Crystal, System, Functional, Remark, Dissociation energy at 0 K [eV]
gas-phase dissociation SiMe3(nPr)⁺ → SiMe3⁺ + nPr, -, ωB97M-V//ωB97X-D3(BJ), not checked against measurements, 1.13
gas-phase dissociation RhCp(C2H4)(CO)⁺ → Rh(C2H4)(CO)⁺ + Cp, -, ωB97M-V//ωB97X-D3(BJ), not checked against measurements; a ground state's spin is unsure, 3.73
gas-phase dissociation Ir(Me-amd)(C2H4)2⁺ → Ir(C2H4)2 + Me-amd⁺ (rearranged), "Me-amd: N,N'-dimethylacetamidinato", ωB97M-V//ωB97X-D3(BJ), not checked against measurements, 5.02
CaI2⁺(g) dissociating from its rearranged geometry to CaI⁺(g) and I(g), -, ωB97M-V//ωB97X-D3(BJ), not checked against measurements, 1.04
gas-phase dissociation SiF4(NHMe2)⁺ (in loosely held pieces) → SiF4⁺ + HNMe2, -, ωB97M-V//ωB97X-D3(BJ), not checked against measurements, 7.14
dissociation of RuF4⁻ into RuF3 and F⁻ in the gas phase, -, ωB97M-V//ωB97X-D3(BJ), not checked against measurements, 4.52
the gas-phase dissociation MoF(OH)⁺ → Mo(OH)⁺ + F, -, ωB97M-V//ωB97X-D3(BJ), not checked against measurements, 4.94
gas-phase dissociation iPrCp⁻ → C8H10⁻ (SMILES CC(C)C1=CC=C[C]1) + H, parent molecule: isopropylcyclopentadienyl radical, ωB97M-V//ωB97X-D3(BJ), not checked against measurements, 4.90
gas-phase dissociation ZrCpF3⁺ → ZrCpF2⁺ + F, -, ωB97M-V//ωB97X-D3(BJ), not checked against measurements, 3.96
fragmentation of gas-phase RuF(CO)⁺ to CO⁺ and neutral RuF, -, ωB97M-V//ωB97X-D3(BJ), not checked against measurements; a ground state's spin is unsure, 7.31
GaHI⁻ formation by gas-phase elimination of atomic H from GaH2I⁻, -, ωB97M-V//ωB97X-D3(BJ), not checked against measurements, 1.96
gas-phase dissociation Ru(EtCp)(dmpd)⁻ (rearranged) → Ru(EtCp)⁻ + dmpd, "dmpd: 2,4-dimethylpentadienyl", ωB97M-V//ωB97X-D3(BJ), not checked against measurements; a ground state's spin is unsure; the ion is at best metastable, 4.25
AlFI⁻ formation by gas-phase elimination of atomic F from AlF2I⁻, -, ωB97M-V//ωB97X-D3(BJ), not checked against measurements, 5.21
TeO2⁻ formation by gas-phase elimination of atomic O from TeO3⁻, -, ωB97M-V//ωB97X-D3(BJ), "not checked against measurements; unsure, as CCSD(T) disagrees", 3.31
gas-phase dissociation AlMe2(SiMe3)⁺ → AlMe2⁺ + SiMe3, -, ωB97M-V//ωB97X-D3(BJ), not checked against measurements, 1.52
the gas-phase dissociation GeHMe2Cl⁺ → GeHMeCl⁺ + CH3, -, ωB97M-V//ωB97X-D3(BJ), not checked against measurements, 0.94